Simulation summary

scandium hafnium nitride (ScHf3N4) (Pm-3m); GGA-PBEsol; average volume per atom 11.3 A^3/atom
cobalt germanide (Co3Ge4) (C2/m); r²SCAN; magnetization M 0.00 Bohr magnetons per atom
perovskite strontium hafnium sulfide; r²SCAN; modulus of elasticity in shear 43 GPa; Young's modulus 110 GPa
Rb2InGe4As7 (Pmn21); r2SCAN+rVV10; crystal density 4.70 g/cm³; energy above the lowest-energy combination of other phases 131 meV/atom; cohesive energy of the solid 3.16 eV/atom; DOS at EF 0.12 per eV per atom